Simulation summary

baddeleyite-type hafnia, vacancy-tungsten pair (VHf–WHf), charge -3, spin 1/2, about C1 symmetry, nucleus: Hf with 7 O at 1.92 to 2.32 Å, 3.98 Å from the atom with the most spin; DD-PBE0 on HSE06 geometries (remark: hardly checked against measurements for such a metal; the isotropic part lacks core polarization); isotropic ¹⁷⁷Hf hyperfine coupling a 4.76 MHz; axial ¹⁷⁷Hf hyperfine coupling b (A∥ = a + 2b) 0.36 MHz